## CdSnO3 in No. 148, same cell size and shape as CoSnO3
hybrid DFT (HSE06) results
theoretical energy band gap: 3.48 eV
experiment: unstrained CdSnO3 (ilmenite, R-3): band gap = 3.07 eV

## Hf2P3I3 in Pm
DFT (LDA) results
density of states within about 0.2 eV of the Fermi energy: 0.180 states/eV per atom

## Pd3Cd3Sb2 in No. 6, +3% biaxial strain in (010), no Poisson relaxation
DFT (PBEsol) results
avg. NN distance rNN: 2.776 Å
minimum first-shell coordination distance d_min of Sb: 2.705 Å
distance from Sb to its farthest first-shell neighbor: 3.352 Å

## AgScO2 in No. 166, same cell size and shape as AgInO2
DFT (PBE) results
remark: without LO-TO splitting
top zone-centre optical mode: 543 cm-1

## HfCr2N3 in I4/mmm
DFT (PBEsol) results
atomic volume: 9.8 Å^3/atom

## Pb3Hg3S3TeSe2 in No. 157
PET-OMAD-S (machine-learned potential) results
enthalpy of formation: -0.19 eV atom⁻¹

## FeSe, sheet, -1% uniaxial strain along a shortest lattice vector
DFT (PBE) results
remark: doubtful
theoretical energy band gap: 0.00 eV

## La2Sc2InGa2N7 in No. 44
PET-OMAD-S (machine-learned potential) results
lowest q = 0 optical phonon frequency ν_opt (minus sign if imaginary): -274.4 cm-1